DFT results

| Crystal | System | Method | Effective coordination number around Gd | d_mean(Gd), bond length [Å] | Effective coordination number around Zr | d_mean(Zr), bond length [Å] | Effective coordination number around O | d_mean(O), bond length [Å] |
|---|---|---|---|---|---|---|---|---|
| Pca2₁ ZrO₂ with 6.25% Gd on cation sites, compensated by vacancies on 1.56% of O sites | (001) film, 0% biaxial strain, one Zr₃₀Gd₂O₆₃ SQS | r2SCAN+rVV10 | 6.9 | 2.325 | 6.6 | 2.143 | 3.4 | 2.148 |